Computed values

AlH(CH3)2 adsorbed on Al-terminated θ-CuAl2(001) precovered with 2.2 Me-amd per nm², 1.83 nm² cell, Me-amd: N,N'-dimethylacetamidinate by r2SCAN+rVV10//rev-vdW-DF2 (remark: the same calculation in rev-vdW-DF2 missed its lab check on clean surfaces; the layer has a lower arrangement that the search missed) -> adsorption energy E_ads (negative = bound) -2.22 eV
amorphous sp²-bonded BN, reaction B-N + H2S → B-SH + H-N of one molecule with one B-N bond, at one 1.51 Å bond picked as typical, with the attacked B bonded to 3 N, and the leaving N to 3 B at angles of 102° and 125° to the bond by PBE0-D3(BJ) on r2SCAN+rVV10 geometries (remark: the glass is a bond-switching model; the highest of 3 saddles; a higher saddle may lie on the way) -> computed gamma-point energy gap of the simulation cell at the TS geometry 4.24 eV
cubic gallium arsenide (GaAs) [F4̄3m], substitutional C on the As site at the Ga core of the vacancy Frank partial, Burgers vector 1/3⟨111⟩, line along ⟨110⟩, fault plane (111), lowest core structure found, one defect per 16.0 Å of line by HSE06 on r2SCAN geometries (remark: the same calculation in r2SCAN missed its lab check in Si; includes the potential of a charged line, which depends on the cell) -> binding energy to the dislocation in charge state -1 (positive = attractive) 0.39 eV
Pd(111)/w-Ga₀.₆₇Sc₀.₃₃N(0001)/Pd(111) capacitor in short circuit, 8 cation planes thick, ordered alloy with zigzag chains of the rarer cation, fcc Pd strained to fit the film, abrupt single-domain model, planes counted from the interface that the polarization points away from by r2SCAN+rVV10 (remark: not checked against measurements) -> LDOS at E_F (cation plane 7) 0.015 per eV per cation, LDOS at E_F (cation plane 8) 0.031 per eV per cation
3C-silicon carbide, Si monovacancy paired with a H interstitial defect, 3C polytype, charge -1, C3v symmetry, local vibrational mode: the highest of 2, mainly a stretch of C-H by DFT (r2SCAN) -> 1D anharmonic fundamental frequency along this mode 2861 cm-1, first overtone ν_02 (anharmonic) 5571 cm-1, ν_anh(0→1) with D replacing H 2126 cm-1, ν(H)/ν(D) (anharmonic) 1.345, percentage change in wavenumber from harmonic to anharmonic -4.8 %
In-Ga-Zn oxide (amorphous, 1:1:2 metal atomic ratio), Zn atom (bonded to 4 O; 2.70 Å from the defect) at interstitial H (charge +1; as a hydroxyl; nearest metals Ga at 2.5 Å, In at 2.7 Å, Zn at 2.7 Å, Zn at 2.7 Å and Zn at 2.9 Å) by HSE06 on r2SCAN geometries (remark: such values missed their lab check; a learned potential made the glass) -> ⁶⁷Zn quadrupole coupling constant (C_Q) 29.6 MHz
zinc-blende indium phosphide, substitutional S impurity at the P site paired with a H interstitial defect, charge 0, atom: In with 3 P at 2.55 Å and 1 S at 2.58 Å, 2.6 Å from the defect by r2SCAN ΔSCF (remark: such values missed their lab check, which had only other elements; one k-point can split like atoms by about 0.3 eV) -> ΔBE(In 3d) vs. defect-free bulk 0.30 eV, initial-state term of ΔE_B(In 3d) (defective minus perfect crystal) 0.25 eV, final-state contribution to the In 3d core-level shift relative to the perfect crystal 0.05 eV
low quartz (silica), substitutional Ir impurity at the Si site, charge -2, spin 1/2, about C1 symmetry, nucleus: Si with 4 O at 1.58 to 1.64 Å, 3.04 Å from the atom with the most spin by hybrid DFT (HSE06) (remark: the isotropic part lacks core polarization) -> smallest-magnitude principal value of the ²⁹Si hyperfine tensor 2.03 MHz, ²⁹Si principal hyperfine coupling constant (intermediate in magnitude) 4.03 MHz, ²⁹Si principal hyperfine coupling constant of largest magnitude 5.19 MHz